Q: What does hybrid DFT (HSE06) give for Fe migration by the interstitial mechanism in cubic Y2O3 (space group Ia-3) (path: the lowest for long-range travel, charge 0) (remark: a rival form or path lies close; not checked against measurements)?
A: The migration volume (positive if pressure raises the barrier) is 1.5 Å³.

Task: estimate the DFT (r2SCAN) result for a Ga atom (with a share of the trapped electrons; neighbours O at 1.92, 2.02 and 2.03 Å; nearest metal Zn at 2.49 Å; 3.87 Å from the defect) at an O vacancy holding one H (charge -1; as H on metal; the missing O was bonded to 2 Ga and 1 Zn; nearest metals Ga at 1.7 Å, Zn at 2.0 Å, Ga at 2.5 Å, Zn at 3.0 Å and Ga at 3.1 Å) in amorphous oxide of Ga and Zn in the atomic ratio 2:1 (remark: a learned potential made the glass; metals trap two of the electrons).
Answer: increase in s-electron count within the atomic sphere relative to the same atom without the defect 0.15

Q: What does optB88-vdW//rev-vdW-DF2 give for the reaction Ni(tmeda)Cl2(g) + CH3CH2OH(g) → Ni(s) + tmeda(g) + CH3CHO(g) + 2 HCl(g) (tmeda: tetramethylethylenediamine) (remark: this method missed its lab check, putting depositions too far uphill)?
A: The ΔE_el for the reaction is 1.67 eV, the Gibbs free energy of reaction at 200 °C and 1 bar partial pressure of each gas is -0.23 eV, the Gibbs free energy of reaction at 300 °C and 1 bar partial pressure of each gas is -0.55 eV and the Gibbs free energy of reaction at 400 °C and 1 bar partial pressure of each gas is -0.87 eV.

Task: estimate the ωB97X-D3(BJ) result for gaseous IrH(EtCp)(NH2)(CO).
Answer: electric dipole moment 2.52 D

Q: What does r2SCAN+rVV10 give for an isolated Co adatom on Cu(111) whose top layer contains Pt at a fraction of 1/4 (remark: the added element's arrangement is assumed)?
A: The nearest Cu neighbor distance at the minimum-energy binding site is 2.39 Å, the perpendicular height over the clean surface's highest atom, in the most favorable site is 1.87 Å, the net atomic charge from Bader analysis at the most stable site is 0.35 e and the abs(μ_spin) on the adatom (Hirshfeld, lowest site) is 2.23 Bohr magnetons.

Q: What does HSE06 on r2SCAN geometries give for Ce-doped MgZnO2 (Pmc2₁), 6.25% Ce_Zn, 1.3×10²¹ cm⁻³ (atomically ordered alloy, neutral dopants on a regular lattice, r2SCAN cell of the dopant-free crystal, SOC off) (remark: this method missed its lab check)?
A: The Fermi energy referenced to the VBM is 4.877 eV, the upward shift of the absorption onset energy is 1.048 eV, the conduction-electron optical mass m_opt is 0.487 m0 and the unscreened plasma frequency is 1.94 eV.

Task: estimate the optB86b-vdW on r2SCAN geometries result for Ta diffusion via vacancies in VN (space group P-6m2) (at a V lattice site with a paired V vacancy, rich limits bounded by the pure elements or by spontaneously forming vacancies, no competing compounds included) (remark: the same calculation in r2SCAN missed its lab check; diffusion in real samples may be far faster).
Answer: Q with thermal equilibrium vacancies (V-rich limit) 7.25 eV and Q with thermal equilibrium vacancies (N-rich limit) 4.51 eV

Q: What does ωB97X-D3(BJ) give for the gas-phase reaction ScCl2F + HF → ScClF2 + HCl?
A: The ΔS of reaction at 1 bar and 298 K is 3.3 J/(mol K) and the zero-point energy correction to the reaction enthalpy is -4.9 kJ mol⁻¹.